Calculated properties

With CCSD(T)//PBE0-D3(BJ), we obtain for the gas-phase reaction Al(CH3)2Br → Al(CH3)2 + Br (remark: not checked against measurements) a reaction enthalpy at 298 K of 444.3 kJ/mol. With r2SCAN+rVV10//rev-vdW-DF2, we obtain for the reaction CH3CHO* + O* → CH3CO* + OH* on the W(110) surface (remark: not checked against measurements) a reaction energy (each species adsorbed separately) of 0.63 eV. Calculations on gaseous Ni(CO)3 (name: tricarbonylnickel) with ωB97X-D3(BJ) yield a Ni-C distance (center to ligand) of 1.810 Å and a C-Ni-C angle of 120 degrees. Calculations on the gas-phase reaction SnMe3(iBu) → SnHMe3 + Me2C=CH2 with ωB97M(2)//PBE0-D3(BJ) (remark: not checked against measurements) yield an activation enthalpy at 298 K (one step) of 299.7 kJ/mol. Calculations on the reaction [C2H3O2]* + HfCl4 → Cl* + [C2H3O2]HfCl3* at a full inhibitor layer of acetic acid (bound by AcOH + OH* → C2H3O2* + H2O; 5.7 per nm²), less one molecule per cell, on wz-CoO(0001) with 5.7 bridging OH nm⁻², as a model of the native oxide on cobalt (lateral cell area 1.40 nm², under 10 Pa of gas) with transition-state theory on optB88-vdW//r2SCAN+rVV10 (remark: not checked against measurements; from a constrained structure, not a true saddle; other bonds change too; the constraint may raise the top; the product can fall back, so it assumes a further step that takes 1 s; this method nearly closes the oxide's gap; with estimated vibrations) yield a log10 of the net rate per site in s⁻¹, ignoring competing reactions (150 °C) of -10.3, a log10 of the net rate per site in s⁻¹, ignoring competing reactions (250 °C) of -5.9 and a log10 of the net rate per site in s⁻¹, ignoring competing reactions (350 °C) of -3.6. With r²SCAN, we obtain for Tl at the Σ9 (221)[1-10] symmetric tilt grain boundary in fcc Au (substituting on the most open Au site, one solute atom per 0.77 nm²) (remark: this method missed its lab check) a segregation energy from a substitutional site in bulk Au (negative if bound) of -0.42 eV. With r²SCAN, we obtain for a Ga atom (bonded to 4 O; 2.75 Å from the defect) at an O vacancy holding one H (charge -1; as H on metal; the missing O was bonded to 4 Zn; nearest metals Zn at 1.6 Å, Zn at 1.8 Å, Zn at 1.9 Å, Zn at 2.1 Å and Zn at 2.9 Å) in amorphous Ga-Zn oxide (Ga:Zn = 1:2) (remark: such values missed their lab check; a learned potential made the glass; it may ionize in a larger cell; metals trap two of the electrons, and in HSE06 such forms are almost never as stable as charge +1) a quadrupole coupling C_Q of ⁷¹Ga of 11.0 MHz and a field-gradient asymmetry η of 0.36. Calculations on SiClI3(ads) on Mo3Si(110) with Si termination with r2SCAN+rVV10//rev-vdW-DF2 (remark: the same calculation in rev-vdW-DF2 missed its lab check on binding energies; some starts fell apart, so it may be short-lived) yield a harmonic free energy of adsorption at 10 Pa (200 °C) of -0.98 eV, a harmonic free energy of adsorption at 10 Pa (300 °C) of -0.70 eV and a harmonic free energy of adsorption at 10 Pa (400 °C) of -0.44 eV. Calculations on Ti,C-codoped wurtzite Al0.75Sc0.25N with 8.33% of the cation sites occupied by Ti and 8.33% of the anion sites by C (σ = 0, single SQS configuration, Al32Sc12Ti4C4N44) with r2SCAN+rVV10 yield a volume per cation site of 22.85 Å³, a c/a ratio of 1.521 and a mean internal parameter u of 0.3974. Calculations on the reaction C2H6* → C2H5* + H* on Ru(0001) with optB88-vdW//rev-vdW-DF2 (remark: the same calculation in rev-vdW-DF2 missed its lab check) yield an activation barrier from the adsorbed reactant of 0.70 eV and an energy of the transition state relative to the gas-phase reactant of 0.38 eV. Calculations on a surface Co atom (bonded to 9 Co, and to Si of the adsorbate; level with the adsorbate-free surface's top heavy atom; one of 3 alike) beside reacted SiH2I2 (split into SiH (on Co), H (on Co) and 2 × I (on Co)) on uncovered (0001) face of cobalt (adsorbed at an areal density of 1.19/nm²) with PBEsol ΔSCF on r2SCAN+rVV10 geometries (remark: its lab check passed, but had no case like this; other products may be lower; about the mean of a spin-split line) yield a core-level Co 2p3/2 binding-energy shift (relative to the substrate's own line) of -0.15 eV. With r²SCAN, we obtain for the asymmetric 40.5° grain boundary (5 -14 3)/(-5 -13 6) (Σ23) in fluorite CoSi2 (remark: a lower structure may exist; may depend on the cell's size) an excess volume per area of 0.21 Å, a shortest Si-Si distance of 2.30 Å, a shortest Si-Co distance of 2.16 Å and a shortest Co-Co distance of 2.54 Å. With CCSD(T)//ωB97X-D3(BJ), we obtain for the gas-phase dissociative electron attachment e⁻ + EtC≡CEt → CH3CH2CCCH2 + CH3⁻ (parent molecule: 3-hexyne) (remark: not checked against measurements) a thermochemical threshold energy at 0 K of 3.24 eV. Calculations on an N atom (in C6H18HfN3; bonded to 2 C and Hf, and to Ir of the surface; one of 2 alike) of the adsorbed product of the step Hf(NMe2)4 → Hf(NMe2)3* + NMe2* on bare Ir(111) (coverage 0.98 per nm²) with r2SCAN ΔSCF on r2SCAN+rVV10 geometries (remark: its lab check passed, but had no case like this; the product may have lower forms) yield a core-level N 1s binding energy (from the Fermi level, calibrated to one measured line) of 398.59 eV. With ωB97M(2)//PBE0-D3(BJ), we obtain for the gas-phase reaction Al(CH3O)Cl2 → AlHCl2 + HCHO (remark: the same calculation in ωB97M-V missed its lab check on main-group barriers; the saddle lies below the separated products) an activation enthalpy at 298 K (one step) of 182.2 kJ/mol. With PBEsol ΔSCF on HSE06 geometries, we obtain for an O atom (bonded to 2 Si at 1.58 to 1.60 Å with an angle of 149°; 4.6 Å into the amorphous Si2N2O from the interface) in a stack of Si2N2O on (001) silicon (remark: atoms' shifts narrowly missed their lab check; one small model of the interface) a core-level O 1s binding-energy shift (relative to the mean line inside the amorphous Si2N2O) of -0.07 eV, an initial-state part of the O 1s shift (relative to the mean line inside the amorphous Si2N2O) of -0.13 eV and a final-state (screening) part of the O 1s shift (relative to the mean line inside the amorphous Si2N2O) of 0.06 eV. With harmonic transition-state theory on rev-vdW-DF2, we obtain for SiCl3N(CH3)2* → N(CH3)2* + SiCl3* on the Si-terminated (10-11) surface of hexagonal MoSi2 (remark: this method missed its lab check on barriers) a log10 of the forward rate constant in s⁻¹ (200 °C) of 0.2, a log10 of the forward rate constant in s⁻¹ (300 °C) of 2.1, a log10 of the forward rate constant in s⁻¹ (400 °C) of 3.4, a log10 of the backward rate constant in s⁻¹ (300 °C, per site at unit coverages) of -1.7 and a log10 of the reaction probability per collision from the gas (300 °C) of -10.0. With r2SCAN+rVV10, we obtain for HF adsorbed on GaN(0001) with 3/4 ML F (three F per four top Ga atoms) (associative (non-dissociative) adsorption at 0.95 nm⁻²) (remark: partly dissociated, with a bond stretched by over 18%; the slab has an unscreened polarization field; a bond of the surface opens) a deformation energy of the surface of 0.77 eV, a deformation energy of the adsorbate of 0.82 eV, an interaction energy of the deformed adsorbate and surface of -2.90 eV, a nonlocal dispersion term of the adsorption energy of -0.11 eV, a zero-point energy change on adsorption of 0.04 eV and a highest harmonic wavenumber of the adsorbate of 1401 cm-1. Calculations on the (011) surface plane of platinum silicide (PtSi) (space group #62) (outer planes as cut: Si2/Si2/Pt2/Pt2 at depths of 0.0/1.0/1.9/2.2 Å, axes: 5.7 × 3.6 × 6.0 Å) with optB88-vdW//rev-vdW-DF2 (remark: not checked against measurements; the surface reconstructs far from this termination) yield a work function of 4.5 eV. Measurements on PtSi (Pnma) find a work function of 5.4 eV (300 K). With rev-vdW-DF2//r2SCAN+rVV10, we obtain for BCl2 adsorbate on the (101) surface of α-cristobalite SiO2 with a single silanol coverage of 4.9 per nm² (associative (non-dissociative) adsorption at 0.61 nm⁻²) (remark: the same calculation in r2SCAN+rVV10 missed its lab check; at best metastable, as a reacted form is lower in r2SCAN+rVV10) an adsorption energy (negative if bound) of -0.72 eV. Calculations on a single Ag atom adsorbed on clean TiN(100) with RPBE (remark: the same calculation in r2SCAN+rVV10 missed its lab check on metal adatoms; the program warned about an electronic state) yield an adsorption energy from the free atom (negative if bound) of -0.964 eV. With transition-state theory on r2SCAN+rVV10, we obtain for one CH4 molecule in a-SiCN:H with 39 at.% H (modeled as Si36N22C28H54) (one cell's permeation bottleneck, inside a 12 Si/5 C/7 N ring, center 1.4 Å from the nearest original glass atom position, tightest contact 1.85 Å from H to H) (remark: not checked against measurements; the glass is a bond-switching model; uncertain by an order of magnitude or more; a real film may be far more permeable) a log10 of the permeability in mol/(m s Pa) (that cell's, dilute gas, 25 °C) of -48.1, a log10 of the permeability in mol/(m s Pa) (that cell's, dilute gas, 200 °C) of -36.0 and a log10 of the permeability in mol/(m s Pa) (that cell's, dilute gas, 400 °C) of -29.9. Calculations on an isolated neutral Kr–Zr atom pair (lowest electronic state found, unrestricted calculation) with scalar-relativistic r2SCAN yield an expectation value of S² (2.2 Å apart) of 6.00, an expectation value of S² (2.4 Å apart) of 6.00, an expectation value of S² (2.6 Å apart) of 6.00, an expectation value of S² (2.8 Å apart) of 6.00 and an expectation value of S² (3 Å apart) of 6.00. With r2SCAN+rVV10, we obtain for Ca/Sn co-substituted wurtzite GaN with cation-site fractions of 8.33% Ca and 8.33% Sn (σ = 0, single SQS configuration, Ga40Ca4Sn4N48) (remark: not checked against measurements) a longitudinal sound speed along c at open circuit of 7.46 km/s. Calculations on an O atom (bonded to 2 In and 1 Zn; 1.68 Å from the defect) at interstitial H (charge +1; as a hydroxyl; nearest metals Ga at 2.5 Å, Zn at 2.5 Å, Zn at 2.9 Å, In at 3.1 Å and In at 3.4 Å) in low-density non-crystalline InGaZnO4 (mass density 5.24 g/cm³) with HSE06 on r2SCAN geometries (remark: such values missed their lab check; a learned potential made the glass) yield a quadrupole coupling C_Q of ¹⁷O of 1.73 MHz. Calculations on a stack of monoclinic HfO2(001) between TiN(111) electrodes (interface 1) with GGA-PBEsol (remark: one small model of the interface; the same calculation in HSE06 failed its lab check) yield an electron barrier from the Fermi level to the oxide's CBM of 0.34 eV. Calculations on gaseous W(PH3)⁻ (quartet, rearranged, anion of: (phosphine)tungsten) with ωB97X-D3(BJ) yield a W-P distance of 2.377 Å. Calculations on an O atom (bonded to 3 In; 2.68 Å from the defect) at interstitial H (charge -1; as H on metal; nearest metals In at 1.8 Å, In at 1.8 Å, In at 3.2 Å, In at 3.3 Å and In at 3.5 Å) in amorphous mixed oxide of indium, gallium and zinc in the atomic proportions 10:1:1 with HSE06 on r2SCAN geometries (remark: such values missed their lab check; a learned potential made the glass; usually not the lowest form at this charge; includes a lasting rearrangement of the glass) yield a quadrupole coupling C_Q of ¹⁷O of 3.43 MHz. With r2SCAN + transition-state theory with a kT/h prefactor, we obtain for an O vacancy near the interface of amorphous Al2O3 on amorphous In3GaZn2O8 (2.2 Å into the amorphous Al2O3 from interface 1, total charge +1, reaction: H in the O vacancy → the vacancy + H on a nearby anion) (remark: one path at one site in one model; an end point may not be fully relaxed; more than one step, with one saddle converged; the path dips below its start; the reactants have a lower arrangement; not checked against measurements) a log10 of the zero-point-corrected forward rate per second (at 125 °C) of -17.7 and a log10 of the zero-point-corrected forward rate per second (at 400 °C) of -5.0. With r²SCAN, we obtain for amorphous indium gallium zinc oxide (In:Ga:Zn = 2:1:1 in atomic ratio) with interstitial hydrogen (q = +1, hydroxyl site: O coordinated by In (2.17 Å), In (2.29 Å), In (2.37 Å), next O 1.89 Å away from H) (remark: a learned potential made the glass; this method's wavenumbers just missed their lab check) a harmonic O-H stretch wavenumber of 3342 cm-1, a O-H bond length of 0.986 Å and a Bader charge of H of 0.60 e. Calculations on monoclinic (P21/c) Hf0.5Zr0.5O2 with Ti on 12.5% of the cation sites (clamped to the polar phase's (001) plane at 0% biaxial strain, in its own lowest orientation, one quasi-random Hf14Zr14Ti4O64 cell) with GGA-PBEsol (remark: not checked against measurements) yield a mean static permittivity (at fixed strain) of 21.9, a static permittivity normal to the film (at fixed strain, with its long axis along the film's normal and its twofold axis in the film's plane) of 17.4, a mean optical permittivity of 5.43, a lowest principal static permittivity (at fixed strain) of 16.9, a middle principal static permittivity (at fixed strain) of 24.0 and a highest principal static permittivity (at fixed strain) of 24.9. With r2SCAN + T-matrix and Boltzmann transport, we obtain for a lead substitutional on germanium in zinc blende Ge0.5Si0.5 (ordered model, charge q = 0, n_def = 1×10²⁰ cm⁻³) (remark: this method missed its lab check; the real, disordered material conducts heat much less well) a mean phonon-defect scattering rate (0.5 THz) of 0.039 ns⁻¹, a mean phonon-defect scattering rate (1 THz) of 1.0 ns⁻¹, a mean phonon-defect scattering rate (1.5 THz) of 19 ns⁻¹, a mean phonon-defect scattering rate (2 THz) of 280 ns⁻¹, a mean phonon-defect scattering rate (3 THz) of 54 ns⁻¹ and a mean phonon-defect scattering rate (4 THz) of 54 ns⁻¹.